{"compound": "Sm5Si3C", "space_group": "P63/mcm", "method": "DFT (r2SCAN)", "interband ε2 (0.5 eV)": 28, "interband ε2 (0.75 eV)": 26, "interband ε2 (1 eV)": 30, "interband ε2 (1.25 eV)": 17, "interband ε2 (1.5 eV)": 16, "interband ε2 (2 eV)": 16}
{"compound": "La2Ni5Ir5", "space_group": "Pmmm, orthorhombic", "method": "DFT (r2SCAN)", "interband ε2 (3 eV)": 13, "interband ε2 (5 eV)": 6.8}
{"compound": "MgPd4Sn5", "space_group": "C2/m, monoclinic", "method": "DFT (r2SCAN)", "interband ε2 (3 eV)": 10, "interband ε2 (5 eV)": 8.1}
{"compound": "V3MoB4", "space_group": "Pmm2", "method": "DFT (r2SCAN)", "interband ε2 (3 eV)": 16, "interband ε2 (5 eV)": 14}
{"compound": "Pt3Ga2", "space_group": "P63/mmc, hexagonal", "method": "DFT (r2SCAN)", "interband ε2 (0.5 eV)": 83, "interband ε2 (0.75 eV)": 64, "interband ε2 (1 eV)": 29, "interband ε2 (1.25 eV)": 21, "interband ε2 (1.5 eV)": 22, "interband ε2 (2 eV)": 25}
{"compound": "LaCu2Ge2", "space_group": "I4/mmm, tetragonal", "method": "DFT (r2SCAN)", "interband ε2 (0.5 eV)": 10, "interband ε2 (0.75 eV)": 19, "interband ε2 (1 eV)": 24, "interband ε2 (1.25 eV)": 23, "interband ε2 (1.5 eV)": 17, "interband ε2 (2 eV)": 15}
{"compound": "Ba3Zn2In3", "space_group": "C2/m", "method": "DFT (r2SCAN)", "interband ε2 (3 eV)": 8.7, "interband ε2 (5 eV)": 3.5}
{"compound": "ZrRh3Ge2", "space_group": "P63/mmc, hexagonal", "method": "DFT (r2SCAN)", "interband ε2 (3 eV)": 22, "interband ε2 (5 eV)": 8.6}
{"compound": "Ti3Fe4Al", "space_group": "P4/mmm", "method": "DFT (r2SCAN)", "interband ε2 (3 eV)": 29, "interband ε2 (5 eV)": 12}
{"compound": "BaCu2In3", "space_group": "P6/mmm", "method": "DFT (r2SCAN)", "interband ε2 (0.5 eV)": 19, "interband ε2 (0.75 eV)": 28, "interband ε2 (1 eV)": 49, "interband ε2 (1.25 eV)": 43, "interband ε2 (1.5 eV)": 28, "interband ε2 (2 eV)": 15}
{"compound": "Mg8PdSn2", "space_group": "Immm, orthorhombic", "method": "DFT (r2SCAN)", "interband ε2 (0.5 eV)": 32, "interband ε2 (0.75 eV)": 35, "interband ε2 (1 eV)": 32, "interband ε2 (1.25 eV)": 30, "interband ε2 (1.5 eV)": 46, "interband ε2 (2 eV)": 38}
{"compound": "NbPd4Pt4", "space_group": "I4/mmm", "method": "DFT (r2SCAN)", "interband ε2 (0.5 eV)": 80, "interband ε2 (0.75 eV)": 55, "interband ε2 (1 eV)": 44, "interband ε2 (1.25 eV)": 43, "interband ε2 (1.5 eV)": 43, "interband ε2 (2 eV)": 33}
{"compound": "ScMo6S8", "space_group": "R-3, rhombohedral", "method": "DFT (r2SCAN)", "interband ε2 (3 eV)": 14, "interband ε2 (5 eV)": 9.9}
{"compound": "Mg2RhCu2", "space_group": "R-3m", "method": "DFT (r2SCAN)", "interband ε2 (3 eV)": 8.0, "interband ε2 (5 eV)": 5.5}
{"compound": "Ti2Rh6H", "space_group": "Fm-3m", "method": "DFT (r2SCAN)", "interband ε2 (0.5 eV)": 11, "interband ε2 (0.75 eV)": 41, "interband ε2 (1 eV)": 45, "interband ε2 (1.25 eV)": 36, "interband ε2 (1.5 eV)": 40, "interband ε2 (2 eV)": 46}
{"compound": "Sc3PSe2", "space_group": "Immm, orthorhombic", "method": "DFT (r2SCAN)", "interband ε2 (0.5 eV)": 17, "interband ε2 (0.75 eV)": 7.2, "interband ε2 (1 eV)": 9.0, "interband ε2 (1.25 eV)": 8.0, "interband ε2 (1.5 eV)": 4.2, "interband ε2 (2 eV)": 3.3}
{"compound": "LaScCu2Ge2", "space_group": "P-3m1, trigonal", "method": "DFT (r2SCAN)", "interband ε2 (0.5 eV)": 31, "interband ε2 (0.75 eV)": 23, "interband ε2 (1 eV)": 21, "interband ε2 (1.25 eV)": 18, "interband ε2 (1.5 eV)": 17, "interband ε2 (2 eV)": 15}
{"compound": "BaOs2P2", "space_group": "I4/mmm, tetragonal", "method": "DFT (r2SCAN)", "interband ε2 (3 eV)": 9.0, "interband ε2 (5 eV)": 6.3}
{"compound": "Co3NiN", "space_group": "Pm-3m, cubic", "method": "DFT (r2SCAN)", "interband ε2 (3 eV)": 12, "interband ε2 (5 eV)": 8.6}
{"compound": "La4Ru2Zn", "space_group": "R-3m, rhombohedral", "method": "DFT (r2SCAN)", "interband ε2 (3 eV)": 17, "interband ε2 (5 eV)": 7.0}
{"compound": "Zr3Zn2Al4", "space_group": "C2/m", "method": "DFT (r2SCAN)", "interband ε2 (0.5 eV)": 27, "interband ε2 (0.75 eV)": 22, "interband ε2 (1 eV)": 20, "interband ε2 (1.25 eV)": 21, "interband ε2 (1.5 eV)": 20, "interband ε2 (2 eV)": 18}
{"compound": "Y2Ni3CuGa4", "space_group": "P-4m2", "method": "DFT (r2SCAN)", "interband ε2 (0.5 eV)": 97, "interband ε2 (0.75 eV)": 44, "interband ε2 (1 eV)": 24, "interband ε2 (1.25 eV)": 16, "interband ε2 (1.5 eV)": 14, "interband ε2 (2 eV)": 12}
{"compound": "ScRu4Ge3", "space_group": "I4/mmm, tetragonal", "method": "DFT (r2SCAN)", "interband ε2 (0.5 eV)": 9.6, "interband ε2 (0.75 eV)": 4.7, "interband ε2 (1 eV)": 5.3, "interband ε2 (1.25 eV)": 11, "interband ε2 (1.5 eV)": 14, "interband ε2 (2 eV)": 16}
{"compound": "In8Sb", "space_group": "I4/mmm, tetragonal", "method": "DFT (r2SCAN)", "interband ε2 (3 eV)": 7.6, "interband ε2 (5 eV)": 1.4}